Calculated properties

r2SCAN+rVV10 predicts that tetragonal (P42/nmc) ZrO2 with Ti on 6.25% of the cation sites (clamped to the polar phase's (111) plane at 0% biaxial strain, in its own lowest orientation, one quasi-random Zr30Ti2O64 cell) has an average Bader charge of Ti of 2.34 e, an average Bader charge of Zr of 2.70 e and an average Bader charge of O of -1.34 e.